DFT results

Compound & Space group & Functional & Theoretical direct band gap [eV] & Theoretical band gap with SOC [eV] \\
\hline
C7H12NO5P & P-1 & HSE & 5.00 & 4.95 \\
Cu1 F8 Hg2 Ni1 & P-1, triclinic & HSE & 3.18 & 3.13 \\
C13H8Br3NO & P-1, triclinic & HSE & 2.96 & 2.88 \\
As1 Cl6 Cu1 K2 & C2, monoclinic & HSE & 2.88 & 2.12 \\